TiGe [P2₁3]; r2SCAN; calculated band gap: 0.00 eV
YAgTe₂ [P2/m]; r2SCAN; mean electron effective mass: 0.39 m_e